First-principles data

At the DFT (r2SCAN) level, Ti4SnC2Sb (P-6m2) shows a Sb NQCC (absolute value) of 337 MHz and a maximum antimony nuclear quadrupole resonance (NQR) frequency of 101 MHz.

Experimentally, NaNH2 (Fddd) has a density of 1.39 g/cm³ (298 K). At the DFT (r2SCAN) level, α-NaNH2 (Fddd) shows a calculated density of 1.44 g/cc.

According to DFT (r2SCAN), the 119Sn Mössbauer parameters of NaTlSnF6 (P312) has an isomer shift (IS) at the Sn site relative to CaSnO3 or SnO2 of -0.24 mm/s, a quadrupole splitting ΔEQ of Sn of -0.16 mm/s, a main component Vzz of the EFG tensor at Sn of 1.95 ×10²¹ V/m² and a ηQ(Sn) of 0.00.

At the DFT (r2SCAN) level, ScAuIn (P-62c) shows an ε2 at 3 eV excluding the intraband (Drude) term of 20 and an ε2 at 5 eV excluding the intraband (Drude) term of 7.4.